DFT results

When a cobalt atom occupying a calcium lattice site in Ca₂SiSe₄ (Pnma, no. 62) (at (0, 0, 0) on Wyckoff site 4a, growth optimized to form this defect) is calculated with r2SCAN+rVV10 with HSE06 band edges, the formation energy in the +2 charge state with the Fermi level at the valence band maximum is 0.27 eV, the formation energy in the +1 charge state with the Fermi level at the valence band maximum is 0.00 eV, the formation energy in the 0 charge state with the Fermi level at the valence band maximum is 0.61 eV and the formation energy in the -1 charge state with the Fermi level at the valence band maximum is 3.00 eV.